{"compound": "CuI", "space_group": "P-3m1", "system": "2D form, 2-layer slab", "method": "HSE06+D3", "calculated minimum direct band gap [eV]": 3.163, "hole conductivity effective mass (directional harmonic mean) [m0]": 0.503, "experiment": "bulk CuI (sphalerite, F-43m): band gap 3.06 eV (298 K)"}